## *CCH₂CH₂CHCCH₂CHC + *O → *CCH₂CH₂CCCH₂CHC + *OH on Ir(211)
r²SCAN+rVV10//rev-vdW-DF2 results
remark: not checked against measurements
reaction energy relative to isolated adsorbed species, without coadsorbate interactions: -0.41 eV